First-principles data

IrNi4Zn5 (#123) by PET-OMat-S (machine-learned potential) -> enthalpy of formation -0.2 eV atom⁻¹
TaMo4S10 (Cm) by r2SCAN+D3(BJ) -> enthalpy of formation -1.1 eV atom⁻¹
ScSeZr (#129) by r²SCAN -> enthalpy of formation -1.2 eV atom⁻¹
Ca3N6YZr2 (#12) by LDA (remark: doubtful: it includes the strain energy of another functional's geometry) -> enthalpy of formation -2.0 eV atom⁻¹
AlGaO6Sc2 (#148) by HSE06 -> enthalpy of formation -3.1 eV atom⁻¹
AgAs3Ge2 (#9) by MS0 (remark: doubtful: it includes the strain energy of another functional's geometry) -> enthalpy of formation 0.0 eV atom⁻¹
FeLiO6Pb2 (#15) by HSE06 (remark: not the ground state; doubtful: it includes the strain energy of another functional's geometry) -> enthalpy of formation -1.1 eV atom⁻¹
ZrTaSn2Se8 (P2/m) by r²SCAN (remark: doubtful: it includes the strain energy of another functional's geometry) -> enthalpy of formation -0.8 eV atom⁻¹
spinel magnesium gallium oxide (#227) by SevenNet-l3i5 (machine-learned potential) -> enthalpy of formation -2.1 eV atom⁻¹
O4PtTi (#109) by r²SCAN -> enthalpy of formation -2.0 eV atom⁻¹
ordered MoS0.5Te1.5 (#6) by r2SCAN-L (remark: doubtful: it includes the strain energy of another functional's geometry) -> enthalpy of formation -0.4 eV atom⁻¹
Ru4V3Zn (#166) by r2SCAN+SOC (remark: doubtful: it includes the strain energy of another functional's geometry) -> enthalpy of formation -0.4 eV atom⁻¹
Ga6Al2PNAs6 (Amm2) by r²SCAN -> enthalpy of formation -0.5 eV atom⁻¹
LaCo2As2 (I4/mmm) by optB86b-vdW (remark: doubtful: it includes the strain energy of another functional's geometry) -> enthalpy of formation -0.8 eV atom⁻¹
La4Ir2Rh (C2/m) by PET-OMat-S (machine-learned potential) -> enthalpy of formation -0.7 eV atom⁻¹
PdSrZn (#62) by HSE06 -> enthalpy of formation -0.6 eV atom⁻¹